DFT results

1. Cs2LaAcO4 (P2/m): r2SCAN shifted to the HSE06 gap refractive index along c* at a wavelength of 589 nm 1.90, refractive index at 589 nm for light polarized along b 1.95, real part of the refractive index for E ∥ a at 589 nm 1.96
2. CsK2HgBr5 (Immm): r2SCAN+rVV10 shifted to the HSE06 gap real part of the refractive index for E ∥ a at 589 nm 1.95, refractive index at 589 nm for light polarized along b 1.87, n (E ∥ c, λ = 589 nm) 1.87
3. TeO3 (Pnma): r2SCAN shifted to the HSE06 gap real part of the refractive index for E ∥ a at 589 nm 2.14, refractive index at 589 nm for light polarized along b 2.13, n (E ∥ c, λ = 589 nm) 2.11
4. ErScO2Se (P21/m): r2SCAN shifted to the HSE06 gap principal refractive index at 589 nm (axis close to the bc-plane normal) 2.31, refractive index at 589 nm for light polarized along b 2.35, refractive index n for 589 nm light polarised at 3° to the c axis 2.49
5. KTl3Br6 (P21/c): r2SCAN+rVV10 shifted to the HSE06 gap n(589 nm) at 10° from the a axis 2.21, principal refractive index at 589 nm (axis nearly normal to the ab plane) 2.30, refractive index at 589 nm for light polarized along b 2.46
6. SrIn2N2 (P63/mmc): r2SCAN shifted to the HSE06 gap refractive index at 589 nm (E ⊥ c) 3.00, n (E ∥ c, λ = 589 nm) 3.04
7. CuUSn2S5 (Cmc21): r2SCAN+rVV10 shifted to the HSE06 gap real part of the refractive index for E ∥ a at 589 nm 3.64, refractive index at 589 nm for light polarized along b 3.56, n (E ∥ c, λ = 589 nm) 3.34
8. RuC4O4F6 (P-1): r2SCAN+rVV10 shifted to the HSE06 gap refractive index n for 589 nm light polarised at 45° to the c axis 1.62, principal refractive index at 589 nm (45° from b) 1.63, n(589 nm) at 22° from the a axis 2.14
9. NaZnCrF6 (P-31c): r2SCAN+U shifted to the HSE06 gap refractive index at 589 nm (E ⊥ c) 1.49, n (E ∥ c, λ = 589 nm) 1.45
10. PbTa2V2O11 (R-3m): r2SCAN shifted to the HSE06 gap refractive index at 589 nm (E ⊥ c) 2.15, n (E ∥ c, λ = 589 nm) 2.18
11. SiBrCl (Cc): r2SCAN+rVV10 shifted to the HSE06 gap refractive index at 589 nm for light polarized along b 1.84, refractive index at 589 nm normal to the bc plane 1.92, n (E ∥ c, λ = 589 nm) 2.06
12. MgInF3 (C2/m): r2SCAN+rVV10 shifted to the HSE06 gap refractive index n for 589 nm light polarised at 36° to the c axis 1.76, n(589 nm) at 51° from the a axis 2.20, refractive index at 589 nm for light polarized along b 2.34